{"compound": "thermal PtSi ALD on PtSi(011) (Si termination, b < a < c) with Pt(acac)2 precursor followed by SiH₃N(CH₃)₂ co-reactant", "system": "doses: 10 Pa for 2 s then 100 Pa for 10 s, with 5 s purges, acac: acetylacetonate", "method": "a mean-field microkinetic model on r2SCAN+rVV10//rev-vdW-DF2 (worse than guessing on published processes)", "remark": "this model missed its lab check; the model has no sink for the precursor's carbon, so any that stays limits growth; saturation is unsure, as dense layers rebuild the surface; no growth of PtSi, with solid SiO2 favoured; that may be false, as this functional puts deposition too far uphill; not yet steady", "net per-cycle Pt growth at 100 °C [atoms/nm²]": 0.00, "net per-cycle Si growth at 100 °C [atoms/nm²]": 0.00}